Formula, Space group, Theory, Remark, Isotropic aggregate V_S [km s⁻¹], Debye temperature Θ_D from the average sound velocity [K]
PbSnCd2PAs3, P1, SevenNet-0 (machine-learned potential), -, 1.471, 159.5
ordered BaTa2.5Nb1.5O6, Fmmm, SevenNet-l3i5 (machine-learned potential), -, 2.913, 406.8
Ta3Mo13, Pm-3m, PBEsol, doubtful, 3.247, 431.4
ordered Mo0.25W0.75Pt2, Immm, EAM (force field), -, 1.637, 216.7
Y2BaSeS2, C2/m, SevenNet-l3i5 (machine-learned potential), -, 2.503, 282.7
Ba2V2Ni2AsP3, C2, PET-OMat-S (machine-learned potential), -, 2.436, 298.1
SnSr2BaO, P4/mmm, MACE-MPA-0 (machine-learned potential), -, 2.494, 265.3
AlScGa2O6, R3, MACE-MPA-0 (machine-learned potential), -, 4.113, 632.2